Computed values

| formula | system | method | remark | result |
|---|---|---|---|---|
| β-phase Si3N4 (0001) surface with areal densities of 6.0 NH2/nm² and 6.0 NH/nm² | band of the N-C stretch of CH2 bonded to C and N (mixed with the N-C stretch of CH3 bonded to N; the higher in wavenumber of 2 such; 3 modes per cell) at the reacting site after the step N-H* + Hf(NEtMe)4 → N-Hf(NEtMe)3* + HNEtMe, 1.5 nm² cell | rev-vdW-DF2 | such values missed their lab check in r2SCAN+rVV10; the product may have lower forms | harmonic vibrational frequency (intensity-weighted average) 1129 cm-1 |
| Q³ α-cristobalite SiO2(101) surface (4.9 SiOH nm⁻²) | band of the O-H stretch of OH bonded to Si (one mode per cell) at the reacting site after the step O-HfCl3* + iPrOH → O-HfCl2(OiPr)* + HCl (earlier: HfCl4 binds at O-H and loses Cl as HCl), 1.6 nm² cell | rev-vdW-DF2 | such values missed their lab check in r2SCAN+rVV10; the product may have lower forms | ν̃_harm 3652 cm-1 |
| wurtzite gallium nitride | complex of B on the Ga site and Mn on the Ga site (BGa–MnGa), charge +2, Cs symmetry, local vibrational mode: the 6th highest of 8 found about its light atoms, in a phonon gap | DFT (r2SCAN) | its lab check passed, but had no case like this | ν_harm 435 cm-1; harmonic local-mode frequency with boron-10 substituted for the defect's boron-11 atom 440 cm-1 |
| a-HfO2 surface at a coverage of 6.7 OH/nm² | band of the rock of CH3 bonded to Si (the 3rd highest in wavenumber of 3 such; one mode per cell) at the reacting site after the step O-H* + SiMe3(NMe2) → O-SiMe3* + HNMe2, 1.2 nm² cell | r²SCAN+rVV10 | such values missed their lab check in r2SCAN+rVV10; one small patch, and a learned potential made the glass; the product may have lower forms | ν̃_harm 664 cm-1; ν̃_harm with H replaced by ²H 500 cm-1 |